DFT results

Crystal  Space group  System  Method  Remark  Result
FeCo3  -  (001) surface slab, thickness ≈ 8 Å, indexed as {111} in the underlying cubic cell, Cu substituted for the outermost Fe  DFT (LDA)  -  DOS near E_F (about ±0.2 eV) 1.153 states/eV per atom; spin polarisation of the electronic states near the Fermi level -69.02 %; largest local magnetic moment (spin contribution) 1.630 Bohr magnetons
(110)-oriented L21 LaCu2In surface  -  d_slab = 7.2 Å  DFT-r2SCAN  -  DOS near E_F (about ±0.2 eV) 0.616 states/eV per atom
Lu2Pd2In  -  (100) surface slab, ~8 Å thick, indexed on the ordered crystal's axes, outermost Lu replaced by Sc  DFT-PBEsol  doubtful  DOS near E_F (about ±0.2 eV) 0.718 states/eV per atom
low-temperature covellite (CuS)  -  (001) surface plane, d_slab = 5.5 Å  DFT-PBE  -  DOS near E_F (about ±0.2 eV) 0.771 states/eV per atom
AuCdSn2  -  (10-10) surface slab, ~12 Å thick, indexed on the ordered crystal's axes, outermost Sn replaced by Ge  DFT-PBEsol  doubtful  DOS near E_F (about ±0.2 eV) 0.374 states/eV per atom
(100)-oriented IrRh2Sn surface  I4/mmm, No. 139  d_slab = 5.9 Å  DFT-PBE  -  DOS near E_F (about ±0.2 eV) 0.899 states/eV per atom
CoAl7  C2/m  (010) surface, 5.7 Å film  DFT-PBEsol  doubtful  DOS near E_F (about ±0.2 eV) 0.491 states/eV per atom
(100)-oriented SnBi surface  I-4m2, No. 119  d_slab = 18.6 Å  DFT-r2SCAN  -  DOS near E_F (about ±0.2 eV) 0.469 states/eV per atom
YTaC2  R-3m  (11-20) surface, 9.7 Å film  DFT-r2SCAN  -  DOS near E_F (about ±0.2 eV) 0.156 states/eV per atom
(110)-oriented ZrOs surface  Pm-3m, No. 221  d_slab = 7.0 Å  DFT-r2SCAN  -  DOS near E_F (about ±0.2 eV) 0.865 states/eV per atom
CrB-type CaSi  Cmcm  (001) surface, 5.8 Å film  DFT-r2SCAN  -  DOS near E_F (about ±0.2 eV) 1.061 states/eV per atom
ZrTe2  P-3m1, No. 164  -  PBE+D3(BJ)  -  DOS near E_F (about ±0.2 eV) 0.339 states/eV per atom; average Fermi velocity 5.327 10⁵ m/s
(10-10)-oriented RhCo surface  R-3m, No. 166  d_slab = 3.8 Å  DFT-PBE  -  DOS near E_F (about ±0.2 eV) 1.601 states/eV per atom; spin polarisation of the electronic states near the Fermi level -41.00 %; largest local magnetic moment (spin contribution) 2.046 Bohr magnetons
Zr2Ti2VN5  Imm2  (010) surface, 6.5 Å film  DFT-r2SCAN  -  DOS near E_F (about ±0.2 eV) 0.469 states/eV per atom; spin polarisation of the electronic states near the Fermi level 19.31 %; largest local magnetic moment (spin contribution) 1.368 Bohr magnetons
(100)-oriented TiNiGe2 surface  Pmn2_1, No. 31  d_slab = 3.9 Å  DFT-r2SCAN  -  DOS near E_F (about ±0.2 eV) 0.465 states/eV per atom
(10-10)-oriented TaMo3N4 surface  P-3m1, No. 164  d_slab = 7.4 Å  DFT-PBEsol  -  DOS near E_F (about ±0.2 eV) 0.566 states/eV per atom
(0001)-oriented hcp Cd surface  -  d_slab = 7.9 Å  PW91  doubtful  DOS near E_F (about ±0.2 eV) 0.357 states/eV per atom
(010)-oriented TaNbP2 surface  Pmm2, No. 25  d_slab = 11.6 Å  DFT-PBEsol  -  DOS near E_F (about ±0.2 eV) 0.479 states/eV per atom
(100)-oriented Co2NiSi6 surface  I4/mmm, No. 139  d_slab = 3.8 Å  WC  -  DOS near E_F (about ±0.2 eV) 0.505 states/eV per atom
(10-10)-oriented TaNb5N6 surface  P-62m, No. 189  d_slab = 4.4 Å  RPBE  -  DOS near E_F (about ±0.2 eV) 0.832 states/eV per atom
TiWCN  P3m1  -  DFT (LDA)  -  DOS near E_F (about ±0.2 eV) 0.541 states/eV per atom; average Fermi velocity 2.396 10⁵ m/s
InAsS4  P2/m, No. 10  isolated sheet, 1L nanosheet  PBE+D3(BJ)  -  DOS near E_F (about ±0.2 eV) 0.346 states/eV per atom
Mo4GaS8  F-43m  (001) surface, 9.7 Å film  AM05  -  DOS near E_F (about ±0.2 eV) 0.457 states/eV per atom; largest local magnetic moment (spin contribution) 0.000 Bohr magnetons
MnFeCo2  Imm2  (010) surface, 4.0 Å film  DFT-PBE  -  DOS near E_F (about ±0.2 eV) 0.907 states/eV per atom; spin polarisation of the electronic states near the Fermi level -51.59 %; largest local magnetic moment (spin contribution) 3.581 Bohr magnetons
TiRuO4  -  (010) surface slab, thickness ≈ 13 Å, indexed as {110} in the underlying tetragonal cell, S substituted for the outermost O  DFT-r2SCAN  -  DOS near E_F (about ±0.2 eV) 0.518 states/eV per atom; spin polarisation of the electronic states near the Fermi level -12.36 %; largest local magnetic moment (spin contribution) 1.052 Bohr magnetons
Li2MnCoAs2  P-4m2, No. 115  -  DFT-r2SCAN  -  DOS near E_F (about ±0.2 eV) 0.450 states/eV per atom; spin polarisation of the electronic states near the Fermi level 3.54 %; largest local magnetic moment (spin contribution) 3.440 Bohr magnetons
RhAl  -  (110) surface slab, thickness ≈ 8 Å  DFT-PBEsol  -  DOS near E_F (about ±0.2 eV) 0.425 states/eV per atom
(110)-oriented ScTaMnCo surface  P4mm, No. 99  d_slab = 6.5 Å  DFT-r2SCAN  doubtful  DOS near E_F (about ±0.2 eV) 1.216 states/eV per atom
VC  P-6m2  (11-20) surface, 7.0 Å film  DFT-PBEsol  doubtful  DOS near E_F (about ±0.2 eV) 0.521 states/eV per atom
Fe  Fm-3m  (111) surface, 3.9 Å film  DFT-r2SCAN  doubtful  DOS near E_F (about ±0.2 eV) 1.847 states/eV per atom
TiNbRu2  P4/mmm  (110) surface, 8.6 Å film  AM05  doubtful  DOS near E_F (about ±0.2 eV) 0.764 states/eV per atom
(110)-oriented body-centered cubic Nb surface  -  d_slab = 9.4 Å  DFT-PBEsol  -  DOS near E_F (about ±0.2 eV) 1.331 states/eV per atom